Simulation summary

formula, case, theory, remark, bond dissociation enthalpy at 298 K [kJ/mol], reaction entropy at 298 K and 1 bar [J/(mol K)]
gas-phase reaction Rh(acac)(chd) → Rh(acac) + chd, "acac: acetylacetonato, chd: 1,3-cyclohexadiene", PBE0-D3(BJ), not checked against measurements; a ground state's spin is unsure, 308.4, 195